Task: estimate the rVV10 result for trigonal BiSI [P3m1].
Answer: highest Γ-point phonon frequency of the simulation cell 225.7 cm-1

Task: estimate the MACE-MPA-0 (machine-learned potential) result for orthorhombic PbSn3Te3Se [Amm2] (remark: doubtful: the cells may differ in a second way, such as a distortion that only some of them made, so their differences needn't come from the stated change).
Answer: highest Γ-point phonon frequency of the simulation cell 121.7 cm-1

Task: estimate the optPBE-vdW result for triclinic W3Te4S2 [P1].
Answer: highest Γ-point phonon frequency of the simulation cell 361.1 cm-1 and excess enthalpy over a mechanical mixture of R3m WS2 and R3m WTe2 16.50 meV per atom

Q: What does DFT-r2SCAN give for monoclinic BaCa2I5Br [Cm]?
A: The highest Γ-point phonon frequency of the simulation cell is 190.8 cm-1 and the excess enthalpy over a mechanical mixture of P-31m BaCa2Br6 and P-31m BaCa2I6 is 1.808 meV per atom.

Q: What does DFT-HSE06 give for tetragonal Cs2TlTaSe4 [I-42m]?
A: The highest Γ-point phonon frequency of the simulation cell is 275.6 cm-1.

Q: What does DFT-PBEsol give for Li3RhO4 [Cmmm] (-1% biaxial strain in the (010) plane)?
A: The highest Γ-point phonon frequency of the simulation cell is 660.7 cm-1, the maximum local spin moment is 0.807 Bohr magnetons, the energy relative to the unstrained structure is 0.987 meV per atom and the direction-averaged in-plane stress σ_ip (positive for tension) is -1.860 GPa.

Task: estimate the PET-OMat-S (machine-learned potential) result for AgMnInTe3 [P1] (-1.5% biaxial strain in the (100) plane).
Answer: highest Γ-point phonon frequency of the simulation cell 191.4 cm-1, energy relative to the unstrained structure 2.023 meV per atom and direction-averaged in-plane stress σ_ip (positive for tension) -0.631 GPa

Task: estimate the PET-MAD-S 1.6+D3(BJ) (machine-learned potential) result for tetragonal CaClAt [P4/nmm].
Answer: highest Γ-point phonon frequency of the simulation cell 239.8 cm-1

Task: estimate the DFT-r2SCAN result for monoclinic SrNb2O6 [C2/m].
Answer: highest Γ-point phonon frequency of the simulation cell 858.2 cm-1

Task: estimate the PET-OMat-S (machine-learned potential) result for tetragonal Co4Ge [I4/m].
Answer: highest Γ-point phonon frequency of the simulation cell 260.4 cm-1

Task: estimate the r²SCAN+D3(BJ)-ATM result for orthorhombic MgZnGeO4 [Imma].
Answer: highest Γ-point phonon frequency of the simulation cell 769.8 cm-1 and excess enthalpy over a mechanical mixture of Fd-3m Mg2GeO4 and Fd-3m Zn2GeO4 -3.243 meV per atom

Q: What does SevenNet-0+D3(BJ) (machine-learned potential) give for orthorhombic LiAg3TiSe2S2 [Cmm2]?
A: The highest Γ-point phonon frequency of the simulation cell is 362.7 cm-1.

Task: estimate the DFT-PBEsol result for NaLiTe [F-43m].
Answer: highest Γ-point phonon frequency of the simulation cell 299.2 cm-1 and excess enthalpy over a mechanical mixture of Fm-3m Li2Te and Fm-3m Na2Te 49.57 meV per atom

Task: estimate the PET-OMat-S (machine-learned potential) result for monoclinic SrNbO2 [C2/m] (on the lattice of SrVO2) (remark: doubtful).
Answer: highest Γ-point phonon frequency of the simulation cell 412.2 cm-1

Task: estimate the rVV10 result for tetragonal SrO [P4/nmm].
Answer: highest Γ-point phonon frequency of the simulation cell 419.9 cm-1

Q: What does DFT-r2SCAN give for orthorhombic CsTlTaSI5 [Imm2]?
A: The highest Γ-point phonon frequency of the simulation cell is 483.1 cm-1.

Task: estimate the rev-vdW-DF2 result for orthorhombic SiSe2 [Ibam].
Answer: highest Γ-point phonon frequency of the simulation cell 483.9 cm-1

Q: What does DFT-HSE06 give for monoclinic Ga2Al2P3Sb [Cm]?
A: The highest Γ-point phonon frequency of the simulation cell is 449.7 cm-1.

Task: estimate the DFT (LDA) result for CdGeI4 [P2/m].
Answer: highest Γ-point phonon frequency of the simulation cell 172.9 cm-1

Task: estimate the rVV10 result for monoclinic BaSrGe4P4 [P2/m] (remark: doubtful: differences from other cells or methods may come from unequal k-meshes, smearings or other settings).
Answer: highest Γ-point phonon frequency of the simulation cell 294.5 cm-1

Task: estimate the DFT-PBEsol result for monoclinic YNaS2 [P2/m].
Answer: highest Γ-point phonon frequency of the simulation cell 292.3 cm-1

Q: What does PET-OMAD-S+D3(BJ) (machine-learned potential) give for AgGaTeS [I212121]?
A: The highest Γ-point phonon frequency of the simulation cell is 332.2 cm-1 and the excess enthalpy over a mechanical mixture of I-42d AgGaS2 and I-42d AgGaTe2 is 26.64 meV per atom.

Task: estimate the DFT-PBEsol result for tetragonal TaNbNi2Ga2 [P-4m2].
Answer: highest Γ-point phonon frequency of the simulation cell 281.7 cm-1 and excess enthalpy over a mechanical mixture of F-43m TaNiGa and F-43m NbNiGa -0.298 meV per atom

Task: estimate the MACE-MPA-0 (machine-learned potential) result for monoclinic V2CrFe [C2].
Answer: highest Γ-point phonon frequency of the simulation cell 275.1 cm-1